Calculated properties

1. orthorhombic MgZrTiO5 (No. 38): r2SCAN length of lattice vector a 10.23 Å, unit-cell edge length b 3.871 Å, lattice parameter c 10.06 Å, density 4.061 g/cm³, average nearest-neighbour interatomic distance 1.962 Å, minimum first-shell coordination distance d_min of Ti 1.808 Å
2. rhombohedral CdHgAsBr (No. 160), -3.6% uniaxial strain parallel to [0001]: PBEsol length of lattice vector a 4.495 Å, lattice parameter c 20.69 Å, density 6.437 g/cm³, average nearest-neighbour interatomic distance 2.619 Å, minimum first-shell coordination distance d_min of Cd 2.600 Å, longest Cd–X distance (X = first-shell neighbor) 2.600 Å